1. zinc-blende SiGe (F-43m), interstitial Si, an ordered alloy, charge -1, spin 1/2, about C1 symmetry, nucleus: Ge with 2 Ge at 2.39 to 2.59 Å and 2 Si at 2.53 to 2.55 Å, part of the defect and with the most spin: DD-PBE0 on HSE06 geometries (remark: the state is in doubt; probably depends on the cell's size; the isotropic part lacks core polarization) isotropic ⁷³Ge hyperfine coupling a 1.51 MHz, axial ⁷³Ge hyperfine coupling b (A∥ = a + 2b) -7.22 MHz
2. diamond-cubic Ge (Fd-3m), vacancy of Ge next to a vacancy of Ge, at the measured lattice, charge -1, spin 1/2, about Cs symmetry, nucleus: Ge with 4 Ge at 2.45 to 2.50 Å, 4.48 Å from the atom with the most spin, mean of 2 alike: PBEsol on HSE06 geometries (remark: this charge is never the stable one; another electronic state than HSE06's; may be spin-contaminated; the isotropic part lacks core polarization) isotropic ⁷³Ge hyperfine coupling a -3.49 MHz, axial ⁷³Ge hyperfine coupling b (A∥ = a + 2b) -0.57 MHz
3. rutile germanium dioxide, germanium–oxygen divacancy (V_Ge–V_O), charge -1, spin 1/2, about Cs symmetry, nucleus: Ge with 6 O at 1.74 to 1.96 Å, 1.91 Å from the atom with the most spin: PBEsol on HSE06 geometries (remark: the isotropic part lacks core polarization) isotropic ⁷³Ge hyperfine coupling a 11.5 MHz, axial ⁷³Ge hyperfine coupling b (A∥ = a + 2b) 0.22 MHz